Computed values

Task: estimate the r²SCAN on r²SCAN+rVV10 geometries result for an unsupported (100) nanosheet comprising 6 cationic layers of orthorhombic Pca21-HfO2 (polar axis c, bare 1×2 supercell (51 Å²), 2 Sc_Hf and 1 V_O in the middle layers) (remark: not checked against measurements; the doped film is only metastable; includes a rearrangement of a face).
Answer: solution energy (taking up bixbyite Sc2O3 and giving off monoclinic HfO2) 0.623 eV per Sc and magnitude of the change on doping in the vacuum-level step 0.27 eV

Q: What does r²SCAN+rVV10 give for a free-standing (001) film of 6 cation layers cut from monoclinic (P21/c) Hf0.5Zr0.5O2 (Hf and Zr in alternate planes, 2×1 cell, bare, doped with 2 Sc for Hf and 1 O vacancy per 53 Å² cell, dopants in the outermost cation layer at the face with the lower vacuum level before doping) (remark: not checked against measurements)?
A: The solution energy (taking up bixbyite Sc2O3 and giving off monoclinic HfO2) is -0.174 eV per Sc and the change on doping in the vacuum-level step (face with the higher vacuum level before doping minus face with the lower vacuum level before doping) is 0.23 eV.

Task: estimate the PBEsol on r²SCAN+rVV10 geometries result for a (0001) slab in vacuum with 7 cation layers cleaved from bulk wurtzite GaN (space group P6_3mc) (2×2 lateral cell, 3 adsorbed OH⁻ on the positive polar face and 3 H⁺ on the negative one, 1 Sc on Ga sites per 35 Å² in the central layers of the film) (remark: not checked against measurements).
Answer: solution energy (taking up rock-salt ScN and giving off wurtzite GaN) 1.210 eV per Sc